Calculated properties

compound	system	method	remark	Pd 3d5/2 core-level binding energy relative to E_F (calibrated against one experimental peak) [eV]	XPS chemical shift of Pd 3d5/2 from the substrate component [eV]
clean Pd(111)	surface Pd atom (bonded to 2 H and 9 Pd; 0.1 Å above the adsorbate-free surface's top heavy atom) beside reacted H2 (split into 2 × H (on Pd)), coverage 0.95 × 10¹⁴ cm⁻²	PBEsol ΔSCF on r2SCAN+rVV10 geometries	other products may be lower	335.21	0.13